Simulation summary

r²SCAN run on CsCl-type PdCa, (111) facet, top layer a half-occupied layer of Pd, then Ca finished: surface energy = 0.90 J/m2
r²SCAN run on InTb3S6 in Pnnm, No. 58, (010) facet, top layer Tb, then S and S finished: surface energy = 0.94 J/m2
r²SCAN run on SrRu3O9 in P21/m, (010) surface, ending in half a plane of SrO3 over 3 O finished: surface energy = 0.87 J/m2
r²SCAN run on BaPd5 in P6/mmm, (10-11) surface, ending in half a plane of Pd over Pd and BaPd2 finished: surface energy = 1.33 J/m2